Simulation summary

BaZnBe2B2O6F2 (P-3, #147)
functional: DFT-HSE06
electronic part of the relative permittivity (εel): 2.82
index of refraction (n): 1.68
birefringence magnitude: 0.060
sub-bandgap reflectance: 0.064
optical polarizability: 12.7 Å³ per formula unit